Computed values

| formula | functional | remark | thermochemical threshold energy at 0 K [eV] |
|---|---|---|---|
| MgF₂⁻ production from (MgF₂)2(g) by electron attachment with loss of neutral MgF₂ | r2SCAN-D4//ωB97X-D3(BJ) | not checked against measurements | 1.78 |